Calculated properties

Within HSE06, an As vacancy near the heterointerface of In₀.₅Ga₀.₅P grown pseudomorphically on GaAs(001) (d = 7.7 Å from interface 1 into GaAs, NN: 4 Ga) (remark: one site in one model; the defect moves or rebonds away from this site) is found to have a total spin magnetic moment (q = -3) of 0.00 μ_B and a R_min(Ga-Ga) across the vacancy (charge -3) of 2.41 Å.
cubic zinc-blende AlN with 12.5% of the cations substituted by Mg and 12.5% by Ge (fully relaxed Al₃₆Mg₆Ge₆N₄₈ supercell, one special quasi-random structure) was studied in LDA (remark: not checked against measurements), where its total energy relative to the wurtzite structure equals 10.0 meV per formula unit.